Simulation summary

[transition-state theory on r2SCAN+rVV10] amorphous SiO2 film surface with an areal OH density of 4.1/nm², reaction O-H* + MoCl5 → O-MoCl4* + HCl at a full inhibitor layer of 1,3-diisopropylimidazol-2-ylidene (bound by IiPr + H* → C9H17N2*; 0.7 per nm²), cell footprint 1.45 nm², gas pressure set to 10 Pa (remark: not checked against measurements; an unconfirmed saddle; one patch of a glass that a learned potential made; the slab has a lower form; with estimated vibrations): Arrhenius activation energy at 400 °C, relative to the adsorbed state = 1.91 eV, log10(A / s⁻¹) for the reaction from the adsorbed state at 400 °C = 13.2, log10 of the first-order rate constant for reaction of the adsorbed species, in s⁻¹, at 400 °C = -1.1, log10 of the backward rate constant (s⁻¹) at 400 °C = 3.1, log10 of the reaction probability at 400 °C = -2.6